First-principles data

optB88-vdW//rev-vdW-DF2 run on IrCl adsorbed on Ir(111) already carrying 3.9 N adatoms per square nanometre, slab area 1.03 × 10⁻¹⁴ cm² per cell (remark: the same calculation in rev-vdW-DF2 missed its lab check on clean surfaces) finished: energy of formation from Ir(s), HCl(g) and H2(g) = 0.43 eV, change in adsorbate binding energy from the clean surface (positive = weakened, negative = strengthened) = 0.53 eV
r2SCAN+rVV10 run on clean (0001) surface of the β polymorph of Si3N4, band of the antisymmetric C-H stretch of CH3 bonded to Si (the higher in wavenumber of 2 such; 2 modes per cell) at the reacting site after the step SiMe3(NMe2) → SiMe3* + NMe2*, computational cell 1.5 nm² in area (remark: not checked against measurements; the product may have lower forms) finished: absolute IR intensity A per cell (E-field perpendicular to the surface) = 3.0 km/mol
LAK ΔSCF on r2SCAN geometries run on m-phase HfO2(001) contacted on both sides by Ti3AlC(001), O atom (bonded to 3 Hf at 1.98 to 2.13 Å; 3.4 Å from the defect's centre; 4.3 Å into the monoclinic HfO2(001) from the electrode's outer plane) at Nb on Hf's site (2.2 Å into the monoclinic HfO2(001) from the electrode's outer plane) in a stack (remark: atoms' shifts narrowly missed their lab check; one small model of the interface; the stack's own moments are left out; the oxide's binding energies are probably too high) finished: O 1s core-electron binding energy (CEBE) from the Fermi level, with one-line calibration to experiment = 531.09 eV
RPBE on rescaled r2SCAN geometries run on IrAl (Pm-3m), interstitial I, under 1 bar each of HI and H2, if no compound forms (remark: not checked against measurements; the real crystal is probably full of vacancies, unlike this ideal one; the small cell strains the interstitial, raising its energy) finished: log10 of the equilibrium concentration of dissolved I in atoms per host atom at 100 °C = -181.5, log10 of the equilibrium concentration of dissolved I in atoms per host atom at 400 °C = -102.9, log10 of the equilibrium concentration of dissolved I in atoms per host atom at 800 °C = -66.3
rev-vdW-DF2 run on bilayer of GaSe-type GaInS2 (S-In-Ga-S from the bottom) on PtSe2 in AbC AbbA stacking, anion positions in capital letters, lowest plane first, strained to remove the lattice mismatch (remark: not checked against measurements) finished: out-of-plane potential difference (top minus bottom, in vacuum) = 412.6 mV, rigid-layer shear (C) mode frequency = 16.7 cm^-1, interlayer breathing frequency ωLB in the rigid-layer model = 24.3 cm^-1
optB88-vdW//rev-vdW-DF2 run on elementary step COOH* → CO2* + H* at the Si/Ti-terminated (0001) surface of Ti5Si3 (remark: the same calculation in rev-vdW-DF2 missed its lab check; the program warned about an electronic state) finished: Ea from the adsorbed reactant = 0.79 eV
PBEsol run on hydroxylated m-HfO2(-111) surface (OH coverage: 2.3 nm⁻² terminal, 2.3 nm⁻² bridging), band of the C-H stretch of CH2 bonded to C and Ga (the lower in wavenumber of 2 such; one mode per cell) at the reacting site after the step O-H* + GaEt3 → O-GaEt2* + C2H6, computational cell 1.3 nm² in area (remark: not checked against measurements; the product may have lower forms; rough, from few k-points) finished: infrared band strength per cell, summed over the two in-plane axes = 73 km/mol
r2SCAN+rVV10 run on otherwise H-covered 3C-SiC(001)-2×1, reaction SiCl3CH3(g) → SiCl2CH3* + Cl* (dissociative adsorption) at the two atoms of one dimer (bare Si and bare Si), slab model with a 1.52 nm² lateral cell finished: d(Si–Si) at the TS (bond formed) = 3.35 angstrom, transition-state interatomic distance of the Cl–Si bond made in the reaction = 2.28 angstrom, TS bond length of the Si–Cl bond that is cleaved = 2.25 angstrom, lower bound on the imaginary vibrational wavenumber of the transition state = 79 cm^-1
r2SCAN ΔSCF run on non-crystalline Ga-Zn oxide of metal composition Ga:Zn = 2:1, O atom (neighbours Ga at 1.87 Å (which has 4 O), Ga at 1.94 Å (4 O), Zn at 2.06 Å (3 O), Zn at 2.07 Å (5 O); 3.0 Å from the defect) at an O vacancy (charge 0; the missing O was bonded to 2 Ga and 1 Zn; nearest metals Zn at 1.3 Å, Ga at 1.6 Å, Ga at 2.8 Å, Ga at 3.2 Å and Ga at 3.5 Å) (remark: not checked against measurements; a learned potential made the glass; includes a lasting rearrangement of the glass) finished: ΔBE(O 1s) relative to the O mean in the defect-free film = 0.15 eV
DD-r2SCAN run on ordered Hf0.5Zr0.5O2 (Pc), Sr at the Hf position, total spin moment of 2 μB in the +2 charge state and 1 μB in the +1 charge state (remark: the same atoms are lower as another defect; the host itself traps this carrier about as well) finished: charge-state transition level (2+/+) referenced to the VBM = 0.96 eV, charge-state transition level (2+/+) under the CBM = 5.37 eV
optB86b-vdW on r2SCAN geometries run on NiSi2 (Fm-3m), In diffusion via vacancies, Si-site substitutional–vacancy pair, vacancy also on the Si site (remark: not checked against measurements; an upper bound; activation energies built on it missed their lab check) finished: migration energy for three-dimensional diffusion = 1.17 eV, peak energy of the highest impurity–vacancy exchange step, measured from the most strongly bound impurity–vacancy pair = 0.43 eV
r2SCAN run on bixbyite In2O3, Te at the O position, total spin moment of 0 μB in the +2 charge state and 1 μB in the +1 charge state (remark: one charge is never the lowest (negative U); from an extrapolated curve; such values missed their lab check) finished: energy released on relaxing charge state +1 from the equilibrium geometry of charge state +2 to its own = 0.92 eV, Huang–Rhys S of the final charge state +1 after a vertical transition at the geometry of charge state +2 = 39
ωB97X-D3(BJ) run on reactant complex of the gas-phase ligand exchange Ni(CH2CHCH2)Cp + Al(C2H5)3 → Ni(C2H5)Cp + Al(CH2CHCH2)(C2H5)2, total electron spin 0 finished: Al-C bond distance (bond that forms during the reaction) = 3.39 angstrom, MBO(Al–C) for the bond formed during the reaction = 0.00
r2SCAN+rVV10 run on a-TiSi2O6, one NH3 molecule (remark: not checked against measurements; a learned potential made the glass; in some cells counted from a lower form of the glass) finished: dissolution energy at the most favourable site (referenced to the free gas, negative for binding, 5-cell median) = -1.26 eV, solution energy E_sol including ZPE at the lowest-energy site (vs. the free gas, negative = bound, median of 5 cells) = -1.13 eV
r2SCAN+rVV10 run on fluorinated anatase TiO2(101) (F_term = 5.2 nm⁻², F_br = 5.2 nm⁻²) after exchanging 1.7 O nm⁻² for 2 F each, periodic surface cell, 1.16 nm² in area (remark: a rebuilt layer, which a real surface needn't reach; from a provisional projection) finished: average ICOHP per intact back bond to F or O prior to modification, for surface Ti subsequently coordinated by 1 added F = -3.98 eV, average ICOHP of intact back bonds to F and O after modification, for surface Ti bonded to 1 added F = -4.17 eV
rev-vdW-DF2 run on In4 supported on trimethylsilylated α-cristobalite SiO2(101) with OSiMe3 and OH surface densities of 2.4 and 2.4 nm⁻², respectively, lowest total energy among the structures sampled, no cluster-surface reaction (remark: the same calculation in r2SCAN+rVV10 missed its lab check; an atom lies within the surface; may include a change of the surface itself; includes the cost of raising sunken adatoms to the surface) finished: per-atom dissociation energy of the supported cluster into isolated adatoms = 0.80 eV, binding energy of one atom to the rest of the adsorbed cluster, relative to an isolated adatom (positive if bound) = 1.39 eV
HSE06 on r2SCAN geometries run on amorphous In-Ga-Zn oxide (In:Ga:Zn = 2:3:1), Ga atom (bonded to 5 O; to 4 O without the defect; 2.62 Å from the defect) at interstitial H (charge -1; as a hydroxyl; nearest metals In at 2.6 Å, Ga at 2.6 Å, In at 2.7 Å, Ga at 2.8 Å and In at 2.8 Å) (remark: such values missed their lab check; a learned potential made the glass; metals trap two of the electrons, and in HSE06 such forms are almost never as stable as charge +1; includes a lasting rearrangement of the glass) finished: ⁷¹Ga C_Q = 17.6 MHz
PBE0-D3(BJ)//ωB97X-D3(BJ) run on the gas-phase ion-pair formation e⁻ + HfF3(NMe2) → HfF3⁻ + NMe2⁺ (rearranged) + e⁻ (remark: not checked against measurements) finished: reaction threshold energy from thermochemistry at 0 K = 8.74 eV
TASK on r2SCAN geometries run on ZnTe (space group F-43m) doped with Al to 1.1×10²¹ cm⁻³ (6.25% substitution of Zn), neutral dopant repeated periodically, cell clamped at the dopant-free r2SCAN+rVV10 lattice, SO coupling ignored (remark: not checked against measurements; the sampled k-points may miss some valleys) finished: Fermi level position above the CBM = 0.543 eV
RPBE run on a single Nb adatom on bare CoSi2(111), ending in a Si-Co-Si trilayer, unreacted with the surface (remark: the same calculation in r2SCAN+rVV10 missed its lab check) finished: E_bind vs. free atom (> 0 if bound) = 6.83 eV
PBEsol on r2SCAN geometries run on RuAl (Pm-3m), Ge migration by the vacancy mechanism, starting from Ge on Ru's site and a vacancy of Ru, whose lowest pair has Ge moved to Al's site, rich limits set by the pure elements or spontaneous vacancies, ignoring other compounds (remark: the same calculation in r2SCAN missed its lab check; an upper bound; diffusion in real samples may be far faster) finished: activation energy of diffusion with equilibrium vacancies, Ru-rich = 3.55 eV, activation energy of diffusion with equilibrium vacancies, Al-rich = 2.30 eV
r2SCAN+rVV10 run on wurtzite Zn0.67Mg0.33O(0001) sandwiched between short-circuited Ti-terminated TiB2(0001) electrodes, N = 8 cation planes, zigzag-chain ordering of the minority cation, TiB2 (AlB2 type) strained to the film, monodomain (remark: this method missed its lab check; the electrode is strained by up to 7.3%; an interface reacted; carriers spilled into the film in r2SCAN+rVV10, so barriers and fields reflect a pinned band edge, not the interface; includes any change in the interface's bonding) finished: change in electron barrier height on polarisation reversal (pointing away from the electrode minus towards it) = -1.74 eV, effective screening length = -0.085 angstrom
HSE06-D3(BJ)//r2SCAN+rVV10 run on (101) surface of ZnF2, reaction Zn* + F* + Hhfac(g) → Zn(hfac)* + HF(g) at a top Zn atom (originally bonded to 5 F), periodic surface cell, 1.32 nm² in area (remark: not checked against measurements) finished: ΔE of ligand uptake = -0.51 eV
PBEsol ΔSCF on r2SCAN+rVV10 geometries run on β-Ga2O3 (010) surface without adsorbates, surface Ga atom (bonded to H and 3 O; 0.1 Å above the adsorbate-free surface's top heavy atom) beside reacted Si2H6 (split into H5Si2 (on O) and H (on Ga)), areal coverage of 0.73 per square nanometer (remark: its lab check passed, but had no case like this; the surface is metastable, as it has a lower form; its calibration, in a metal, may not carry over; other products may be lower) finished: Ga 2p3/2 core-level binding energy (CLBE, from the surface's pre-adsorption vacuum level, aligned to one measured peak) = 1123.06 eV
HSE06 on r2SCAN geometries run on AlAs (F-43m), vacant Al site at the Al-core 90° Shockley partial dislocation, Burgers vector 1/6⟨112⟩, line along ⟨110⟩, glide plane (111), core structure: glide set, with the double-period reconstruction, one defect per 16.1 Å of line (remark: the same calculation in r2SCAN missed its lab check in Si; includes the potential of a charged line, which depends on the cell) finished: dislocation binding energy with the Fermi level at the middle of the band gap, positive if attractive, defect charge -2 in the bulk and +1 at the dislocation core = 3.57 eV, Eb to the dislocation (q = +1, Eb > 0 attractive) = 4.09 eV, Eb to the dislocation (q = -1, Eb > 0 attractive) = 2.26 eV
RPBE//r2SCAN+rVV10 run on Ge(001)-(2×1) with all other surface sites capped by H, reaction SiH2Cl* + H* → SiH2* + HCl(g) (elimination from an adsorbed fragment; the group's Cl leaves with the other site's H) at the two atoms of one dimer (Ge-SiH2Cl and Ge-H), slab model with a 2.56 nm² lateral cell (remark: not checked against measurements; the path's product lies well above the lowest) finished: reaction energy with products at infinite separation = 2.25 eV, E_rxn, adsorbed final state, no desorption = 2.27 eV, product desorption energy = -0.03 eV
HSE06 run on wurtzite GaN (P6_3mc), B at the Ga position next to Fe at the Ga position, charge 0, spin 5/2, about C1 symmetry, nucleus: Ga with 4 N at 1.95 to 1.96 Å, 3.22 Å from the atom with the most spin finished: e²qQ/h for ⁶⁹Ga = -2.10 MHz, η_EFG = 0.88, Voronoi spin population of the atom = 0.009 electrons, s contribution to the site's PAW-sphere spin magnetisation = 0.002 electrons, p contribution to the site's PAW-sphere spin magnetisation = 0.004 electrons, d-orbital spin population in the atom's PAW sphere = 0.004 electrons
rev-vdW-DF2 on r2SCAN+rVV10 geometries run on BPSG oxide with atomic ratios B/Si = 3/14 and P/Si = 2/14 (simulation cell Si28B6P4O75), reaction P-O + HCl → P-Cl + H-O of one molecule with one P-O bond, attack on the P of one PO4 unit, at a 1.58 Å bond selected for a low-lying product, leaving O shared by 1 P and 1 Si at an angle of 122° (remark: the same calculation in r2SCAN+rVV10 missed its lab check on reaction energies; the glass is a bond-switching model; other bonds change too; the molecule splits at another bond first) finished: reaction energy ΔE referenced to the isolated molecule and the bare glass, negative if favorable = -0.03 eV
HSE06//r2SCAN+rVV10 run on initially bare Si0.5Ge0.5(100), with buckled dimers (p(2×2)), after adsorbing 0.8 O per nm², reaction O(g) → O(surface), 1.23 nm² cell (remark: r2SCAN+rVV10 missed its lab check on metals; a rebuilt layer, which a real surface needn't reach; one random arrangement of the alloy) finished: average reaction energy from zero to this coverage = -6.37 eV
harmonic transition-state theory on r2SCAN+rVV10//rev-vdW-DF2 run on the reaction MoBr4* → MoBr3* + Br* on Si-terminated Mo3Si(110) precovered with 3.7 N(CH3)2 per nm², 1.35 nm² cell (remark: the same calculation in rev-vdW-DF2 missed its lab check on clean surfaces' barriers; the layer rearranges into a higher form than its reference, and a lower one may exist; the search may have missed a lower arrangement of the layer; may be too fast, as any rise to the separated fragments isn't counted) finished: lg(k_fwd/s⁻¹) at 200 °C = 10.2, lg(k_fwd/s⁻¹) at 300 °C = 10.5, lg(k_fwd/s⁻¹) at 400 °C = 10.8
rev-vdW-DF2 run on the reaction Pt(CH2CHCH2)* + H* → Pt* + CH3CHCH2* on Pt(111) (remark: this method puts whole depositions too far uphill) finished: ΔE_rxn (species adsorbed separately) = 0.50 eV
harmonic transition-state theory on RPBE//rev-vdW-DF2 run on the reaction Cu(iPr-amd)* → Cu* + iPr-amd* on Al/Cu-terminated θ-CuAl2(101), iPr-amd: N,N'-diisopropylacetamidinate (remark: the saddle has no imaginary mode on a rigid slab) finished: lg(k_fwd/s⁻¹) at 200 °C = 8.4, lg(k_fwd/s⁻¹) at 300 °C = 9.1, lg(k_fwd/s⁻¹) at 400 °C = 9.7, log10 of the reverse rate constant in s⁻¹ at 300 °C, per site at unit coverages = 7.2, log10 of the reaction probability per incident gas molecule at 300 °C = 0.0